When Fe2AlGe in P4/mmm is calculated with LDA, the mean density of states in a window of roughly ±0.4 eV centred on EF is 0.878 states/eV per atom and the maximum local spin moment is 0.000 μB.

We ran N12 on O substituting for N (next to 3 Mo and 3 W) in hexagonal CrMo2N4W in P-6m2, #187 (1 in 16) and found that its mean density of states in a window of roughly ±0.4 eV centred on EF is 0.604 states/eV per atom.

We ran LDA on P substituting for N in rhombohedral Mo3N2 in R-3m, #166 (1 in 14) and found that its mean density of states in a window of roughly ±0.4 eV centred on EF is 0.546 states/eV per atom.

When a neutral Bi vacancy in tetragonal BiIn3Te4 in I4/mmm, #139 (32-atom cell) is calculated with LDA, the mean density of states in a window of roughly ±0.4 eV centred on EF is 0.481 states/eV per atom.

We ran r2SCAN+rVV10 on a neutral O vacancy (next to 1 Ir) in trigonal Ba3CaIr2O9 in P-3m1, #164 (30-atom cell) and found that its mean density of states in a window of roughly ±0.4 eV centred on EF is 0.286 states/eV per atom, its spin polarization P close to the Fermi level is -60.21 %, its net spin magnetization integrated over the cell is 7.998 μB and its maximum local spin moment is 1.117 μB.

When Ti substituting for Ta (site 1 of 4) in Ta5Nb2MoC8 in C2/m (1 in 10) is calculated with HSE06, the mean density of states in a window of roughly ±0.4 eV centred on EF is 0.271 states/eV per atom.

We ran LDA on a neutral Ir-on-Ca antisite in tetragonal Ca2Ga4Ir3Zn in P-4m2, #115 (30-atom cell) and found that its mean density of states in a window of roughly ±0.4 eV centred on EF is 0.459 states/eV per atom.

We ran r2SCAN on Y substituting for Sr in cubic ordered Sr0.125Ca0.875 in Fm-3m, #225 (1 in 4) and found that its mean density of states in a window of roughly ±0.4 eV centred on EF is 1.139 states/eV per atom.

When Ti2WAl9 in Fmmm is calculated with PBEsol, the mean density of states in a window of roughly ±0.4 eV centred on EF is 0.300 states/eV per atom and the TiAl3–WAl3 mixing energy (I4/mmm endmembers as reference) is -36.15 meV/atom.

We ran r2SCAN+D3(BJ)+SOC on a neutral Ir vacancy (site 3 of 4) in tetragonal Ir9Sc2Zr in P4/mmm, #123 (24-atom cell) and found that its mean density of states in a window of roughly ±0.4 eV centred on EF is 0.850 states/eV per atom.

When a neutral Au-on-Ge antisite in rhombohedral Al4AuGe2Sr in R-3m, #166 (32-atom cell) is calculated with vdW-DF3-opt2, the mean density of states in a window of roughly ±0.4 eV centred on EF is 0.249 states/eV per atom.

We ran BLYP on a neutral Ge-on-Sc antisite in La2Sc2Ge2N in I4/mmm (35-atom cell) and found that its mean density of states in a window of roughly ±0.4 eV centred on EF is 0.614 states/eV per atom.

We ran PBEsol on hexagonal Co3Sc2Si in P6_3/mmc, #194 and found that its mean density of states in a window of roughly ±0.4 eV centred on EF is 0.971 states/eV per atom.

When tetragonal ordered Hf0.5Ti0.5Ag5 in I4/mmm, #139 is calculated with r2SCAN+SOC, the mean density of states in a window of roughly ±0.4 eV centred on EF is 0.547 states/eV per atom.

We ran PBEsol on N substituting for C in orthorhombic CNb3Si in Cmcm, #63 (1 in 6) and found that its mean density of states in a window of roughly ±0.4 eV centred on EF is 0.446 states/eV per atom.

We ran PBEsol on Ag substituting for Ru in hexagonal Co3La2Ru in P6_3/mmc, #194 (1 in 6) and found that its mean density of states in a window of roughly ±0.4 eV centred on EF is 1.351 states/eV per atom.

We ran r2SCAN on tetragonal Cr5MgS8 in I-4m2, #119 and found that its mean density of states in a window of roughly ±0.4 eV centred on EF is 0.284 states/eV per atom, its spin polarization P close to the Fermi level is 100 % and its maximum local spin moment is 3.455 μB.

When Bi substituting for Si (site 1 of 4) in trigonal C6MoSi4W in P3m1, #156 (1 in 16) is calculated with r2SCAN, the mean density of states in a window of roughly ±0.4 eV centred on EF is 0.318 states/eV per atom.

When rhombohedral CrMn2Te6Ti in R3, #146 is calculated with LDA, the mean density of states in a window of roughly ±0.4 eV centred on EF is 0.779 states/eV per atom, the spin polarization P close to the Fermi level is -1.17 % and the maximum local spin moment is 2.934 μB.

We ran OFR2 on tetragonal GaMgPd2 in P4/mmm, #123 and found that its mean density of states in a window of roughly ±0.4 eV centred on EF is 0.400 states/eV per atom.

When Al substituting for Zn (12-fold site) in cubic NZn3Zr3 in Fd-3m, #227 (1 in 12) is calculated with HSE12, the mean density of states in a window of roughly ±0.4 eV centred on EF is 0.445 states/eV per atom.

We ran r2SCAN+SOC on a neutral Pt-on-Rh antisite in Rh2Pt in I4/mmm (27-atom cell) and found that its mean density of states in a window of roughly ±0.4 eV centred on EF is 1.459 states/eV per atom.

When a neutral Sr vacancy in SrScSb in P4/nmm (24-atom cell) is calculated with r2SCAN, the mean density of states in a window of roughly ±0.4 eV centred on EF is 0.981 states/eV per atom.

When orthorhombic AlN2Zr4 in Cmcm, #63 is calculated with HISS, the mean density of states in a window of roughly ±0.4 eV centred on EF is 0.312 states/eV per atom, the VRH shear modulus G is 113.7 GPa, the polycrystalline Young's modulus (Hill) is 282.1 GPa and the isotropic Poisson ratio (VRH) is 0.240.

When Al substituting for Fe (site 1 of 3) in Fe3PtPdNi11 in Pmm2 (1 in 6) is calculated with PBEsol, the mean density of states in a window of roughly ±0.4 eV centred on EF is 1.024 states/eV per atom, the spin polarization P close to the Fermi level is -51.42 %, the net spin magnetization integrated over the cell is 28.1 μB and the maximum local spin moment is 2.927 μB.

When Mg substituting for Mo in β-Mn-type Al2CMo3 (1 in 12) is calculated with vdW-DF-C09, the mean density of states in a window of roughly ±0.4 eV centred on EF is 0.552 states/eV per atom.

When tetragonal B2Mo3 in P4/mbm, #127 is calculated with PBEsol, the mean density of states in a window of roughly ±0.4 eV centred on EF is 0.517 states/eV per atom.

When Br substituting for Te in rock-salt GaTe in Fm-3m, #225 (1 in 27) is calculated with r2SCAN (remark: doubtful), the mean density of states in a window of roughly ±0.4 eV centred on EF is 0.453 states/eV per atom.

When Cd substituting for Ga (6-fold site) in monoclinic Cu2Ga9Y3 in C2/m, #12 (1 in 18) is calculated with HSE06, the mean density of states in a window of roughly ±0.4 eV centred on EF is 0.266 states/eV per atom.

When monoclinic Ta2W5 in C2/m, #12 is calculated with PBEsol, the mean density of states in a window of roughly ±0.4 eV centred on EF is 0.426 states/eV per atom.

When Cd substituting for Nb (site 3 of 3) in tetragonal BaNb7O9 in P4/mmm, #123 (14.3% Cd) is calculated with HSE06, the mean density of states in a window of roughly ±0.4 eV centred on EF is 0.190 states/eV per atom.

When a neutral Ca vacancy in tetragonal Ag4Ca2Ga3Zn in P-4m2, #115 (30-atom cell) is calculated with PBEsol, the mean density of states in a window of roughly ±0.4 eV centred on EF is 0.459 states/eV per atom.